r²SCAN+rVV10 predicts that Cs2NaVCl6 (Fm-3m) (remark: the magnetic order is undecided) has a largest local moment of 1.73 μB, a μ_0M_s of 0.09 T and an energetic preference for ferromagnetism over the lowest-lying alternative ordering of 1 meV per magnetic atom.
r2SCAN gives La₁₂Ni₂Pb₃ (I4/mmm) a largest local moment of 0.14 μB, a μ_0M_s of 0.06 T, a magnitude of the spin polarization at the Fermi level of 31 % and an energetic preference for ferromagnetism over the lowest-lying alternative ordering of 7 meV per magnetic atom.